Q: What does r2SCAN meta-GGA give for Ba$_{2}$Pd$_{2}$Zn$_{3}$ [C2/m, No. 12]?
A: The Drude plasma energy ħΩ_p is 3.63 eV, the rms electron group velocity at E$_{F}$ is 5.17 ×10⁵ m/s, the ρ$_{0λ}$ product is 20.6 ×10⁻¹⁶ Ω m², the ω$_{p}$,min is 3.05 eV, the Drude plasma energy (maximum over directions) is 4.22 eV and the product of resistivity and electron mean free path along the most favourable axis is 16.7 ×10⁻¹⁶ Ω m².

Q: What does r2SCAN meta-GGA give for Ca$_{2}$NiRh$_{3}$Sn$_{4}$ [P$\bar{4}$m2, No. 115]?
A: The Drude plasma energy ħΩ_p is 4.02 eV, the rms electron group velocity at E$_{F}$ is 4.37 ×10⁵ m/s, the ρ$_{0λ}$ product is 14.2 ×10⁻¹⁶ Ω m², the ω$_{p}$,min is 2.89 eV, the Drude plasma energy (maximum over directions) is 4.48 eV and the product of resistivity and electron mean free path along the most favourable axis is 11.3 ×10⁻¹⁶ Ω m².

Q: What does r2SCAN meta-GGA give for In$_{8}$GaSn$_{2}$ [Immm, No. 71]?
A: The Drude plasma energy ħΩ_p is 6.42 eV, the rms electron group velocity at E$_{F}$ is 10.1 ×10⁵ m/s, the ρ$_{0λ}$ product is 12.9 ×10⁻¹⁶ Ω m², the ω$_{p}$,min is 6.29 eV, the Drude plasma energy (maximum over directions) is 6.54 eV and the product of resistivity and electron mean free path along the most favourable axis is 12.6 ×10⁻¹⁶ Ω m².

Q: What does r2SCAN meta-GGA give for Ba$_{8}$PdAs$_{2}$ [C2/m, No. 12]?
A: The Drude plasma energy ħΩ_p is 1.32 eV, the rms electron group velocity at E$_{F}$ is 2.15 ×10⁵ m/s, the ρ$_{0λ}$ product is 65.1 ×10⁻¹⁶ Ω m², the ω$_{p}$,min is 0.94 eV, the Drude plasma energy (maximum over directions) is 1.57 eV and the product of resistivity and electron mean free path along the most favourable axis is 49.1 ×10⁻¹⁶ Ω m².

Q: What does r2SCAN meta-GGA give for Y3AuC [Pnma]?
A: The Drude plasma energy ħΩ_p is 1.75 eV, the rms electron group velocity at E$_{F}$ is 1.88 ×10⁵ m/s, the ρ$_{0λ}$ product is 34.2 ×10⁻¹⁶ Ω m², the ω$_{p}$,min is 1.41 eV, the Drude plasma energy (maximum over directions) is 2.23 eV and the product of resistivity and electron mean free path along the most favourable axis is 23.1 ×10⁻¹⁶ Ω m².

Task: estimate the r2SCAN meta-GGA result for Hf5Fe4Ir [P4/mmm].
Answer: Drude plasma energy ħΩ_p 3.26 eV, rms electron group velocity at E$_{F}$ 4.32 ×10⁵ m/s, ρ$_{0λ}$ product 21.7 ×10⁻¹⁶ Ω m², ω$_{p}$,min 3.07 eV, Drude plasma energy (maximum over directions) 3.62 eV and product of resistivity and electron mean free path along the most favourable axis 19.5 ×10⁻¹⁶ Ω m²

Q: What does r2SCAN meta-GGA give for Ca$_{2}$Ru$_{5}$Ga$_{9}$ [I4/mmm, No. 139]?
A: The Drude plasma energy ħΩ_p is 2.16 eV, the rms electron group velocity at E$_{F}$ is 3.41 ×10⁵ m/s, the ρ$_{0λ}$ product is 37.3 ×10⁻¹⁶ Ω m², the ω$_{p}$,min is 2.00 eV, the Drude plasma energy (maximum over directions) is 2.24 eV and the product of resistivity and electron mean free path along the most favourable axis is 34.7 ×10⁻¹⁶ Ω m².

Task: estimate the r2SCAN meta-GGA result for Ta$_{2}$V$_{4}$Zn$_{3}$N$_{3}$ [C2/c, No. 15].
Answer: Drude plasma energy ħΩ_p 2.54 eV, rms electron group velocity at E$_{F}$ 2.55 ×10⁵ m/s, ρ$_{0λ}$ product 20.7 ×10⁻¹⁶ Ω m², ω$_{p}$,min 1.77 eV, Drude plasma energy (maximum over directions) 2.85 eV and product of resistivity and electron mean free path along the most favourable axis 16.0 ×10⁻¹⁶ Ω m²

Q: What does r2SCAN meta-GGA give for Y$_{4}$Mg$_{3}$Ir$_{2}$ [P2/m, No. 10]?
A: The Drude plasma energy ħΩ_p is 3.18 eV, the rms electron group velocity at E$_{F}$ is 3.70 ×10⁵ m/s, the ρ$_{0λ}$ product is 19.0 ×10⁻¹⁶ Ω m², the ω$_{p}$,min is 3.01 eV, the Drude plasma energy (maximum over directions) is 3.44 eV and the product of resistivity and electron mean free path along the most favourable axis is 17.3 ×10⁻¹⁶ Ω m².

Q: What does r2SCAN meta-GGA give for Rh$_{2}$PtIn [I4/mmm, No. 139]?
A: The Drude plasma energy ħΩ_p is 3.76 eV, the rms electron group velocity at E$_{F}$ is 3.04 ×10⁵ m/s, the ρ$_{0λ}$ product is 13.1 ×10⁻¹⁶ Ω m², the ω$_{p}$,min is 3.67 eV, the Drude plasma energy (maximum over directions) is 3.81 eV and the product of resistivity and electron mean free path along the most favourable axis is 12.0 ×10⁻¹⁶ Ω m².

Q: What does r2SCAN meta-GGA give for W$_{2}$FePt [P4/mmm, No. 123]?
A: The Drude plasma energy ħΩ_p is 5.11 eV, the rms electron group velocity at E$_{F}$ is 5.68 ×10⁵ m/s, the ρ$_{0λ}$ product is 11.7 ×10⁻¹⁶ Ω m², the ω$_{p}$,min is 4.00 eV, the Drude plasma energy (maximum over directions) is 5.59 eV and the product of resistivity and electron mean free path along the most favourable axis is 10.4 ×10⁻¹⁶ Ω m².

Task: estimate the r2SCAN meta-GGA result for Ag$_{6}$Au$_{5}$Zn [C2/m, No. 12].
Answer: Drude plasma energy ħΩ_p 7.78 eV, rms electron group velocity at E$_{F}$ 12.1 ×10⁵ m/s, ρ$_{0λ}$ product 10.1 ×10⁻¹⁶ Ω m², ω$_{p}$,min 7.16 eV, Drude plasma energy (maximum over directions) 8.38 eV and product of resistivity and electron mean free path along the most favourable axis 8.99 ×10⁻¹⁶ Ω m²